DFT results

PBEsol run on α-cristobalite SiO2(101) surface with 4.9 single silanol groups per nm², band of the skeletal bend at CH bonded to two C and Mg (the lower in wavenumber of 2 such; 2 modes per cell) at the reacting site after the step O-SiMe3* + MgCp2 → O-Mg(C5H5)* + Si(C5H5)Me3 (earlier: SiMe3(NMe2) binds at O-H and loses NMe2 as HNMe2), simulation cell of 1.6 nm² (remark: such values missed their lab check in r2SCAN+rVV10; the product may have lower forms) finished: harmonic wavenumber (intensity-weighted mean) = 629 cm-1